Q: What does revPBE0 give for Rb2NaTcO4 in I-4?
A: The cell volume per atom is 19.4 Å³/atom.